Zn on Si's site next to interstitial O in diamond cubic Si (Fd-3m) (charge -1, spin 1/2, about Cs symmetry, nucleus: Si with 1 O at 1.63 Å, 2 Si at 2.32 Å and 1 Zn at 2.48 Å, with the most spin) was studied in r²SCAN on HSE06 geometries (remark: the isotropic part lacks core polarization), where its ²⁹Si isotropic hf coupling (A$_{xx}$ + A$_{yy}$ + A$_{zz}$)/3 equals -250 MHz and its A$_{dip}$(²⁹Si) (A∥ = A$_{iso}$ + 2A_dip) equals -33.2 MHz.
As on N's site in beta-Si3N4 (P63/m) (charge -1, spin 1/2, on the N site with 3 Si at a mean 1.74 Å, about C1 symmetry, nucleus: Si with 4 N at 1.70 to 1.73 Å, 4.75 Å from the atom with the most spin) was studied in PBEsol on HSE06 geometries (remark: this charge is never the stable one; the isotropic part lacks core polarization), where its ²⁹Si isotropic hf coupling (A$_{xx}$ + A$_{yy}$ + A$_{zz}$)/3 equals -83.4 MHz and its A$_{dip}$(²⁹Si) (A∥ = A$_{iso}$ + 2A_dip) equals -3.37 MHz.
Within r²SCAN on HSE06 geometries, the ($\mathrm{N_{i}}$–$\mathrm{N_{i}}$) defect complex in 4H-silicon carbide (4H polytype, charge +1, spin 1/2, about C1 symmetry, nucleus: Si with 4 C at 1.85 to 1.90 Å, 2.78 Å from the atom with the most spin) (remark: this charge is never the stable one; the isotropic part lacks core polarization) is found to have a ²⁹Si isotropic hf coupling (A$_{xx}$ + A$_{yy}$ + A$_{zz}$)/3 of -115 MHz and an A$_{dip}$(²⁹Si) (A∥ = A$_{iso}$ + 2A_dip) of -14.0 MHz.
Within DD-PBE0 on HSE06 geometries, the ($\mathrm{V_{N}}$–$\mathrm{B_{Si}}$) defect complex in sinoite (disilicon dinitride oxide) (charge -1, spin 1/2, about C1 symmetry, nucleus: Si with 1 O at 1.64 Å and 3 N at 1.71 to 1.75 Å, 4.84 Å from the atom with the most spin) (remark: this charge is never the stable one; the isotropic part lacks core polarization) is found to have a ²⁹Si isotropic hf coupling (A$_{xx}$ + A$_{yy}$ + A$_{zz}$)/3 of -25.0 MHz and an A$_{dip}$(²⁹Si) (A∥ = A$_{iso}$ + 2A_dip) of -1.71 MHz.
Within DD-PBE0 on HSE06 geometries, interstitial N in α-quartz SiO2 (P3221) (charge -2, spin 1/2, about C1 symmetry, nucleus: Si with 4 O at 1.68 to 1.76 Å and 1 N at 1.73 Å, 1.73 Å from the atom with the most spin) (remark: this charge is never the stable one; the isotropic part lacks core polarization) is found to have a ²⁹Si isotropic hf coupling (A$_{xx}$ + A$_{yy}$ + A$_{zz}$)/3 of 39.2 MHz and an A$_{dip}$(²⁹Si) (A∥ = A$_{iso}$ + 2A_dip) of -3.94 MHz.
The ($\mathrm{V_{Si}}$–$\mathrm{V_{Ge}}$) defect complex in zinc-blende SiGe (F$\bar{4}$3m, No. 216) (an ordered alloy, charge -1, spin 1/2, about C1 symmetry, nucleus: Si with 4 Ge at 2.39 to 2.43 Å, 5.88 Å from the atom with the most spin) was studied in r²SCAN on HSE06 geometries (remark: the ground state is unsure; sensitive to the k-mesh; the isotropic part lacks core polarization), where its ²⁹Si isotropic hf coupling (A$_{xx}$ + A$_{yy}$ + A$_{zz}$)/3 equals -29.4 MHz and its A$_{dip}$(²⁹Si) (A∥ = A$_{iso}$ + 2A_dip) equals -6.14 MHz.